formula  symmetry  system  method  result
GaZn5  R32  -  PBE  volume 16 Å³ per atom
HfO8Ta3  C2/m  -  PBE  energy of formation -2.8 eV per atom
ZrSnS4  C2/m  -  PBE+D3(BJ)  density 4.180 g/cm³; mean distance to the nearest neighbour 2.558 Å; lattice constant a 13.06 Å; lattice constant b 3.641 Å; lattice constant c 6.398 Å; β of the conventional cell 118.0 °
In2GaAs2Sb  P3m1  +1.8% shear strain between [1-100] and [0001]  PBEsol  density of states within about 0.2 eV of the Fermi level 0.062 states/eV per atom; energy relative to the unstrained cell 0.647 meV/atom; shear stress 0.406 GPa
MnCoNi2  F-43m  -  PBEsol  net moment 1.4 μB per atom
BiGeIn3Te7  P3m1  -  rVV10  density 6.453 g/cm³; mean distance to the nearest neighbour 3.020 Å; lattice constant a 4.387 Å; lattice constant c 23.45 Å; mean distance from the In site to its 6 nearest neighbours 3.089 Å
CuGaSeTe  P4/mmm  -  MACE-MPA-0 (machine-learned potential)  energy of formation -0.2 eV per atom
L11 CuPt  R-3m  +2% biaxial strain in the (0001) plane  EAM (force field)  volume 13 Å³ per atom